Calculated properties

## AlSb (No. 216), point defect Ni_i, neutral, 1e20 defects/cm³
HSE06 (partly with r2SCAN force constants) + T-matrix and Boltzmann transport results
remark: the same calculation in r2SCAN missed its lab check
lattice thermal conductivity at room temperature with a boundary scattering length of 20 nm: 4.77 W m-1 K-1
lattice thermal conductivity at room temperature with a boundary scattering length of 100 nm: 10.0 W m-1 K-1
lattice thermal conductivity at room temperature with a boundary scattering length of 1000 nm: 19.3 W m-1 K-1

## w-AlN, point defect As_N, charge +2, 2 unpaired electrons, no free-carrier scattering, averaged over directions
HSE06 (partly with r2SCAN force constants) + T-matrix and Boltzmann transport results
remark: the same calculation in r2SCAN missed its lab check on dopants that give free carriers; the defect's scattering is probably a little low; leaves out scattering by the defect's spin or reorientation; rough, as it's largely extrapolated to long waves; rough, as its electronic state depends on the k-points
phonon thermal conductivity at room temperature and a defect density of 1 × 10²¹ cm⁻³: 21.2 W m-1 K-1

## 3C-SiC (F-43m), Be on C's site, neutral, 2 unpaired electrons, 1e20 defects/cm³
HSE06 (partly with r2SCAN force constants) + T-matrix and Boltzmann transport results
remark: the same calculation in r2SCAN missed its lab check; leaves out scattering by the defect's spin or reorientation; may not be converged in the phonon mesh; from a small supercell, whose images affect the defect strongly
κ_lat at room temperature with the defects modeled as pure mass disorder: 537 W m-1 K-1
κ_lat at room temperature with the defect modeled as a pure force-constant perturbation: 176 W m-1 K-1

## wurtzite InN (No. 186), indium vacancies, charge -3, no free-carrier scattering, 1e20 defects/cm³
HSE06 (partly with r2SCAN force constants) + T-matrix and Boltzmann transport results
remark: the same calculation in r2SCAN missed its lab check on dopants that give free carriers; the defect's scattering is probably a little low; a lower structure may have been missed; this charge state may not be the stable one
lattice thermal conductivity perpendicular to the c axis at room temperature: 35.7 W m-1 K-1
phonon thermal conductivity parallel to the c-axis at room temperature: 38.4 W m-1 K-1

## ZnInGaO4 (No. 160), point defect As_Ga, ordered model, charge +2, no free-carrier scattering, averaged over directions
r2SCAN + T-matrix and Boltzmann transport results
remark: this method missed its lab check on dopants that give free carriers; the defect's scattering is probably a little low; the real, disordered material conducts heat much less well
phonon thermal conductivity at room temperature and a defect density of 1 × 10¹⁷ cm⁻³: 24.8 W m-1 K-1
phonon thermal conductivity at room temperature and a defect density of 1 × 10¹⁸ cm⁻³: 24.7 W m-1 K-1
κph (T = 300 K, n_def = 1 × 10¹⁹ cm⁻³): 24.5 W m-1 K-1
κL at room temperature with 1 × 10²⁰ defects/cm³: 22.4 W m-1 K-1
phonon thermal conductivity at room temperature and a defect density of 1 × 10²¹ cm⁻³: 15.5 W m-1 K-1

## hexagonal GaN, point defect Ba_Ga, charge -1, no free-carrier scattering, averaged over directions
PBEsol (partly with r2SCAN force constants) + T-matrix and Boltzmann transport results
remark: the same calculation in r2SCAN missed its lab check on dopants that give free carriers; the defect's scattering is probably a little low; rough, as it's largely extrapolated to long waves; from a small supercell, whose images affect the defect strongly
phonon thermal conductivity at room temperature and a defect density of 1 × 10²¹ cm⁻³: 23.5 W m-1 K-1

## rutile GeO2 (No. 136), point defect P_Ge, charge +1, no free-carrier scattering, 1e20 defects/cm³, averaged over directions
PBEsol (partly with r2SCAN force constants) + T-matrix and Boltzmann transport results
remark: the same calculation in r2SCAN missed its lab check on dopants that give free carriers; the defect's scattering is probably a little low
κ_lat at room temperature with the defect modeled as a pure force-constant perturbation: 40.5 W m-1 K-1

## tetragonal rutile SnO2, point defect B_Sn, charge -1, B relaxed off the site, like an interstitial beside a vacancy, no free-carrier scattering, 1e20 defects/cm³, averaged over directions
PBEsol (partly with r2SCAN force constants) + T-matrix and Boltzmann transport results
remark: the same calculation in r2SCAN missed its lab check on dopants that give free carriers; the defect's scattering is probably a little low
κ_lat at room temperature with the defect modeled as a pure force-constant perturbation: 22.1 W m-1 K-1

## zinc blende AlAs, point defect H_As, charge +2, H relaxed off the site, no free-carrier scattering, 1e20 defects/cm³
r2SCAN + T-matrix and Boltzmann transport results
remark: this method missed its lab check on dopants that give free carriers; the defect's scattering is probably a little low
κ_lat at room temperature with the defect modeled as a pure force-constant perturbation: 23.9 W m-1 K-1

## monoclinic HfO2 (P21/c), Sc on Hf's site, charge -1, no free-carrier scattering, 1e20 defects/cm³, averaged over directions
PBEsol (partly with r2SCAN force constants) + T-matrix and Boltzmann transport results
remark: the same calculation in r2SCAN missed its lab check on dopants that give free carriers; the defect's scattering is probably a little low; the host's anharmonic force constants fit less well than usual
κ_lat at room temperature with the defect modeled as a pure force-constant perturbation: 12.6 W m-1 K-1

## alpha-Al2O3, point defect W_Al, charge +3, no free-carrier scattering, 1e20 defects/cm³
HSE06 (partly with r2SCAN force constants) + T-matrix and Boltzmann transport results
remark: the same calculation in r2SCAN missed its lab check on dopants that give free carriers; the defect's scattering is probably a little low
lattice thermal conductivity perpendicular to the c axis at room temperature: 22.3 W m-1 K-1
phonon thermal conductivity parallel to the c-axis at room temperature: 23.2 W m-1 K-1

## zinc-blende BP (F-43m), interstitial Li, charge +1, no free-carrier scattering, 1e20 defects/cm³
PBEsol (partly with r2SCAN force constants) + T-matrix and Boltzmann transport results
remark: the same calculation in r2SCAN missed its lab check on dopants that give free carriers
lattice thermal conductivity at room temperature with a boundary scattering length of 20 nm: 30.2 W m-1 K-1
lattice thermal conductivity at room temperature with a boundary scattering length of 100 nm: 83.2 W m-1 K-1
lattice thermal conductivity at room temperature with a boundary scattering length of 1000 nm: 205 W m-1 K-1

## diamond-cubic Ge (Fd-3m), interstitial Mg, charge +2, no free-carrier scattering, 1e20 defects/cm³
HSE06 (partly with r2SCAN force constants) + T-matrix and Boltzmann transport results
remark: the same calculation in r2SCAN missed its lab check on dopants that give free carriers
lattice thermal conductivity at room temperature with a boundary scattering length of 20 nm: 6.94 W m-1 K-1
lattice thermal conductivity at room temperature with a boundary scattering length of 100 nm: 14.7 W m-1 K-1
lattice thermal conductivity at room temperature with a boundary scattering length of 1000 nm: 28.6 W m-1 K-1

## cubic InP (No. 216), point defect Zr_In, charge +1, no free-carrier scattering, 1e20 defects/cm³
PBEsol (partly with r2SCAN force constants) + T-matrix and Boltzmann transport results
remark: the same calculation in r2SCAN missed its lab check on dopants that give free carriers
κ_lat at room temperature with the defects modeled as pure mass disorder: 45.0 W m-1 K-1

## C (Fd-3m), As on C's site, charge +1, no free-carrier scattering
r2SCAN + T-matrix and Boltzmann transport results
remark: this method missed its lab check on dopants that give free carriers; rough, as it's largely extrapolated to long waves
phonon thermal conductivity at room temperature and a defect density of 1 × 10²¹ cm⁻³: 171 W m-1 K-1

## wurtzite ZnO, point defect Au_Zn, charge -1, Au relaxed off the site, no free-carrier scattering, 1e20 defects/cm³, averaged over directions
PBEsol (partly with r2SCAN force constants) + T-matrix and Boltzmann transport results
remark: the same calculation in r2SCAN missed its lab check on dopants that give free carriers; the defect's scattering is probably a little low
lattice thermal conductivity at room temperature with a boundary scattering length of 20 nm: 7.83 W m-1 K-1
lattice thermal conductivity at room temperature with a boundary scattering length of 100 nm: 12.4 W m-1 K-1
lattice thermal conductivity at room temperature with a boundary scattering length of 1000 nm: 16.9 W m-1 K-1

## cubic BN, point defect Na_B, charge -2, no free-carrier scattering, 1e20 defects/cm³
HSE06 (partly with r2SCAN force constants) + T-matrix and Boltzmann transport results
remark: the same calculation in r2SCAN missed its lab check on dopants that give free carriers; the defect's scattering is probably a little low
κ_lat at room temperature with the defect modeled as a pure force-constant perturbation: 384 W m-1 K-1

## bixbyite In2O3 (Ia-3), interstitial Zn, charge +2, no free-carrier scattering
r2SCAN + T-matrix and Boltzmann transport results
remark: this method missed its lab check on dopants that give free carriers; the defect's scattering is probably a little low; rough, as it's largely extrapolated to long waves
phonon thermal conductivity at room temperature and a defect density of 1 × 10²¹ cm⁻³: 4.38 W m-1 K-1

## beta-Si3N4, point defect Be_Si, charge -2, no free-carrier scattering, 1e20 defects/cm³
r2SCAN + T-matrix and Boltzmann transport results
remark: this method missed its lab check on dopants that give free carriers; the defect's scattering is probably a little low; the change in the bonds probably reaches beyond the atoms calculated; this method makes the pure crystal's conductivity far too high
lattice thermal conductivity perpendicular to the c axis at room temperature: 117 W m-1 K-1
phonon thermal conductivity parallel to the c-axis at room temperature: 248 W m-1 K-1

## zinc-blende GaAs (F-43m), P on As's site, neutral
HSE06 (partly with r2SCAN force constants) + T-matrix and Boltzmann transport results
remark: the same calculation in r2SCAN missed its lab check
phonon thermal conductivity at room temperature and a defect density of 1 × 10¹⁷ cm⁻³: 46.2 W m-1 K-1
phonon thermal conductivity at room temperature and a defect density of 1 × 10¹⁸ cm⁻³: 46.1 W m-1 K-1
κph (T = 300 K, n_def = 1 × 10¹⁹ cm⁻³): 45.4 W m-1 K-1
κL at room temperature with 1 × 10²⁰ defects/cm³: 40.5 W m-1 K-1
phonon thermal conductivity at room temperature and a defect density of 1 × 10²¹ cm⁻³: 25.0 W m-1 K-1

## diamond cubic Si (No. 227), point defect Zn_i, neutral, 1e20 defects/cm³
HSE06 (partly with r2SCAN force constants) + T-matrix and Boltzmann transport results
remark: the same calculation in r2SCAN missed its lab check; from a small supercell, whose images affect the defect strongly
lattice thermal conductivity at room temperature with a boundary scattering length of 20 nm: 13.2 W m-1 K-1
lattice thermal conductivity at room temperature with a boundary scattering length of 100 nm: 24.6 W m-1 K-1
lattice thermal conductivity at room temperature with a boundary scattering length of 1000 nm: 38.2 W m-1 K-1

## cubic BAs (F-43m), Cl on As's site, neutral, 2 unpaired electrons
r2SCAN + T-matrix and Boltzmann transport results
remark: this method missed its lab check; leaves out scattering by the defect's spin or reorientation
phonon thermal conductivity at room temperature and a defect density of 1 × 10¹⁷ cm⁻³: 1420 W m-1 K-1
phonon thermal conductivity at room temperature and a defect density of 1 × 10¹⁸ cm⁻³: 1190 W m-1 K-1
κph (T = 300 K, n_def = 1 × 10¹⁹ cm⁻³): 512 W m-1 K-1
κL at room temperature with 1 × 10²⁰ defects/cm³: 133 W m-1 K-1
phonon thermal conductivity at room temperature and a defect density of 1 × 10²¹ cm⁻³: 43.6 W m-1 K-1

## zinc blende AlP (No. 216), point defect Zn_Al, charge -1, no free-carrier scattering, 1e20 defects/cm³
PBEsol (partly with r2SCAN force constants) + T-matrix and Boltzmann transport results
remark: the same calculation in r2SCAN missed its lab check on dopants that give free carriers; the defect's scattering is probably a little low
lattice thermal conductivity at room temperature with a boundary scattering length of 20 nm: 9.65 W m-1 K-1
lattice thermal conductivity at room temperature with a boundary scattering length of 100 nm: 19.1 W m-1 K-1
lattice thermal conductivity at room temperature with a boundary scattering length of 1000 nm: 32.5 W m-1 K-1

## zinc blende Ge0.5Si0.5 (No. 216), point defect Cr_Ge, ordered model, neutral, 2 unpaired electrons, 1e20 defects/cm³
r2SCAN + T-matrix and Boltzmann transport results
remark: this method missed its lab check; leaves out scattering by the defect's spin or reorientation; the real, disordered material conducts heat much less well
lattice thermal conductivity at room temperature with a boundary scattering length of 20 nm: 8.08 W m-1 K-1
lattice thermal conductivity at room temperature with a boundary scattering length of 100 nm: 17.1 W m-1 K-1
lattice thermal conductivity at room temperature with a boundary scattering length of 1000 nm: 32.3 W m-1 K-1